DFT results

Formula, Symmetry, Case, Method, Result
MgFeIr, No. 99, "double counting: fixed, bands: r2scan, kelvin: 600", "r²SCAN+DMFT at 600 K with a fixed double counting, paramagnetic", paramagnet's gap by DMFT 0.0 eV; paramagnet's largest lasting local moment along one axis by DMFT 2.28 μB; largest instantaneous local moment along one axis by DMFT 2.62 μB
ordered Hf0.5Ti0.5C, No. 166, -, "r²SCAN+DMFT at 600 K with a fixed double counting, paramagnetic", paramagnet's gap by DMFT 0.0 eV; mass enhancement by DMFT 1.02; largest instantaneous local moment along one axis by DMFT 1.46 μB; paramagnet's largest lasting local moment along one axis by DMFT 0.00 μB